## HfO2 (amorphous) on WS2 (monolayer), S vacancy (charge 0; 1.5 Å into the monolayer WS2 from the interface; nearest its centre are W at 2.3 Å, W at 2.4 Å and W at 2.5 Å) in a stack
PBEsol on HSE06+D3(BJ) geometries results
remark: atoms' shifts narrowly missed their lab check; one small model of the interface
initial-state W 4f binding-energy shift caused by the defect (one atom 4.1 Å from the defect's centre): 0.02 eV
initial-state O 1s binding-energy shift caused by the defect (one atom 4.3 Å from the defect's centre): 0.01 eV